According to r2SCAN+rVV10, the MoP2(021)/CdTe(110) interface (remark: this method failed a lab check: work of separation) has a work of separation of 0.913 J m-2.